{"compound": "GeNb3S6", "space_group": "P63/mcm", "method": "DFT (r2SCAN)", "incompressibility [GPa]": 69}
{"compound": "FeCr(PO4)2", "space_group": "C2/m", "method": "r2SCAN+U", "incompressibility [GPa]": 121}
{"compound": "Pt3Ce", "space_group": "Pm-3m, no. 221", "method": "DFT (r2SCAN)", "incompressibility [GPa]": 188}
{"compound": "TiSiO4", "space_group": "F-43m", "method": "DFT (r2SCAN)", "incompressibility [GPa]": 121}